{"formula": "single adsorbed tungsten atom on (111)-oriented iridium strained 3% in biaxial tension", "xc": "r²SCAN+rVV10", "remark": "the program warned about an electronic state", "distance to the nearest Ir atom (at its lowest site) [Å]": 2.34, "height above the clean surface's outermost atom (at its lowest site) [Å]": 1.55, "Bader charge (at its lowest site) [e]": 0.90, "magnitude of its Hirshfeld spin moment (at its lowest site) [μB]": 0.00, "energy in the hcp hollow less that in the fcc hollow [eV]": -0.183}